1. α-chromium(III) phosphate: r2SCAN+U volumetric mass density 3.43 g/cc, energy relative to the most stable decomposition products -40 meV atom⁻¹
2. Li2ZrN2 (P-3m1): r2SCAN volumetric mass density 4.37 g/cc, energy relative to the most stable decomposition products -114 meV atom⁻¹, energy of cohesion 5.00 eV atom⁻¹
3. Hf2ZrN4 (Cmcm): r2SCAN volumetric mass density 9.99 g/cc, energy relative to the most stable decomposition products -5 meV atom⁻¹, energy of cohesion 7.22 eV atom⁻¹
4. GaSb2Te4 (R-3m, #166): r2SCAN+rVV10 volumetric mass density 6.45 g/cc, energy relative to the most stable decomposition products 76 meV atom⁻¹, energy of cohesion 2.80 eV atom⁻¹, total DOS at the Fermi energy 0.45 per eV per atom